Compound, Symmetry, Functional, Result
melilite-type Be2Dy2GeO7, -, r²SCAN, elastic constant C11 298 GPa; elastic constant C12 130 GPa; elastic constant C13 94.1 GPa; elastic constant C33 294 GPa; elastic constant C44 78.9 GPa; elastic constant C66 105 GPa
In3Ni2Mg4, C2/m, r²SCAN, elastic constant C44 54.8 GPa; elastic constant C55 18.7 GPa; elastic constant C66 39.9 GPa; elastic constant C15 -7.3 GPa; elastic constant C25 0.6 GPa; elastic constant C35 -6.6 GPa
YCu3Zn2, Cmmm, r²SCAN, elastic constant C44 56.5 GPa; elastic constant C55 45.8 GPa; elastic constant C66 46.4 GPa
ErNaS2, R-3m, r²SCAN, elastic constant C11 121 GPa; elastic constant C12 29.8 GPa; elastic constant C13 25.1 GPa; elastic constant C33 75.3 GPa; elastic constant C44 29.0 GPa; elastic constant C14 5.2 GPa